## Ga4N3Sb (space group P3m1, No. 156), under 1 GPa
DFT-r2SCAN results
mean density of states in a window of roughly ±0.2 eV centred on E_F: 0.128 states/eV per atom

## HfSc3 (space group P-6m2)
DFT (LDA) results
mean density of states in a window of roughly ±0.2 eV centred on E_F: 1.717 states/eV per atom
⟨v_F⟩: 2.167 10⁵ m/s
modulus of rigidity (Hill average): 39.84 GPa
VRH Young's modulus: 101.5 GPa
elastic modulus C11: 134.9 GPa
elastic modulus C12: 51.61 GPa

## LaZn (space group Pm-3m)
DFT (LDA) results
mean density of states in a window of roughly ±0.2 eV centred on E_F: 0.966 states/eV per atom
⟨v_F⟩: 4.699 10⁵ m/s
modulus of rigidity (Hill average): 27.39 GPa
VRH Young's modulus: 71.17 GPa
elastic modulus C11: 78.75 GPa
elastic modulus C12: 49.34 GPa

## beta-tin-type InSb, biaxial ε_∥ = +0.5%, (001) plane
DFT (LDA) results
mean density of states in a window of roughly ±0.2 eV centred on E_F: 0.423 states/eV per atom
⟨v_F⟩: 11.67 10⁵ m/s

## RhMo (space group Cmmm, No. 65), in the MoAg lattice
RPBE results
mean density of states in a window of roughly ±0.2 eV centred on E_F: 1.716 states/eV per atom
⟨v_F⟩: 3.322 10⁵ m/s

## NiNaSe2 (space group C2/c, No. 15), biaxial ε_∥ = +2%, (001) plane
DFT-PBEsol results
mean density of states in a window of roughly ±0.2 eV centred on E_F: 0.730 states/eV per atom
strain energy per atom: 3.055 meV per atom
mean in-plane stress (negative in compression): 1.214 GPa

## Al2Te3 (space group P-3m1, No. 164)
LDA (VWN) results
mean density of states in a window of roughly ±0.2 eV centred on E_F: 0.355 states/eV per atom

## MoZrK2O6 (space group P4/mmm, No. 123), under 2 GPa
DFT-PBE results
mean density of states in a window of roughly ±0.2 eV centred on E_F: 0.113 states/eV per atom

## InHf3N4 (space group Pm-3m, No. 221)
LAK results
mean density of states in a window of roughly ±0.2 eV centred on E_F: 0.296 states/eV per atom

## ReSSe (space group P-3m1, No. 164), under biaxial strain of +2% in the (0001) plane, other dimensions fixed
rev-vdW-DF2 results
mean density of states in a window of roughly ±0.2 eV centred on E_F: 0.696 states/eV per atom

## Ti2CN (space group P4/mmm, No. 123), under uniaxial strain of -0.8% in the [100] direction
DFT-PBE results
mean density of states in a window of roughly ±0.2 eV centred on E_F: 0.319 states/eV per atom
⟨v_F⟩: 5.962 10⁵ m/s
strain energy per atom: 0.937 meV per atom
uniaxial stress (+ tensile, − compressive): -3.835 GPa

## ZrHfCN (space group P4/mmm, No. 123)
PW91 results
mean density of states in a window of roughly ±0.2 eV centred on E_F: 0.239 states/eV per atom
⟨v_F⟩: 8.444 10⁵ m/s